Calculated properties

hybrid DFT (HSE06) run on CsLaSTe (space group R3m), (11-20) surface, 11.2 Å film finished: IP = 4.36 eV
r²SCAN+D3(BJ) run on orthorhombic HgCdAsBr (space group No. 51), ultrathin sheet, 2L finished: IP = 5.83 eV
DFT (r2SCAN) run on (001)-oriented monoclinic PbAgAsS3 surface (space group No. 14), t_film = 7.2 Å finished: IP = 5.30 eV
DFT (LDA) run on (001)-oriented monoclinic manganese metagermanate surface (space group No. 15), t_film = 7.7 Å (remark: not the ground state) finished: IP = 5.02 eV
HISS run on LaSbO4 (space group C2/c), (001) surface, 10.2 Å film finished: IP = 7.32 eV
hybrid DFT (HSE06) run on (110)-oriented tetragonal TlLiSe2 surface (space group No. 122), t_film = 6.3 Å finished: IP = 6.28 eV
r²SCAN+SOC run on Ba5SnS6 (space group C2/m), (010) surface, 6.6 Å film finished: IP = 2.88 eV
DFT (r2SCAN) run on (010)-oriented orthorhombic iridium tetrafluoride surface (space group No. 43), t_film = 9.5 Å finished: IP = 7.44 eV
DFT (r2SCAN) run on (100)-oriented monoclinic Sc4GeO8 surface (space group No. 12), t_film = 5.0 Å finished: IP = 6.38 eV
DFT (LDA) run on MgCdZn2Te4 (space group P3m1), (11-20) surface, 8.8 Å film finished: IP = 5.67 eV
rVV10 run on tetragonal CaFAt (space group No. 129), ultrathin sheet, 3L finished: IP = 5.83 eV
PBEsol+D3 run on (010)-oriented orthorhombic Cd2MgSSe2 surface (space group No. 36), t_film = 3.6 Å finished: IP = 5.91 eV
r²SCAN+D3(BJ)-ATM run on thortveitite-type Sc2Ge2O7 (space group C2/m), (110) surface, 10.3 Å film finished: IP = 7.65 eV
hybrid DFT (HSE06) run on (110)-oriented half-Heusler PdZrGe surface, t_film = 8.6 Å finished: IP = 4.03 eV
r²SCAN+D3(BJ)-ATM run on WMoSSe3 (space group P21/m), sheet, 4 layers finished: IP = 5.00 eV
hybrid DFT (HSE06) run on (100)-oriented monoclinic ordered In0.4Ga0.4Al0.2N surface (space group No. 5), t_film = 7.4 Å finished: IP = 4.59 eV